DFT results

1. ordered Si0.5Ge0.5O2 (I-4): hybrid DFT (HSE06) calculated smallest direct gap 6.850 eV, isotropic shear modulus μ (Hill approximation) 26.14 GPa, isotropic Young's modulus in the Voigt–Reuss–Hill (VRH) scheme 59.03 GPa, C11 75.44 GPa, C12 -24.11 GPa, C13 19.55 GPa
2. In2S3 (R-3c), +1.8% shear strain between [11-20] and [1-100]: GLLB-SC calculated smallest direct gap 1.770 eV [expt.: unstrained In2S3 (β, I41/amd): smallest direct gap = 2.03 eV (300 K, optical)]
3. RbNiO6I (P312), under 3 GPa: DD-RSH-CAM calculated smallest direct gap 4.807 eV, median of the optical transition energies 8.716 eV
4. C8H4I2O2 (C2/c): DD-r2SCANH+SOC calculated smallest direct gap 5.735 eV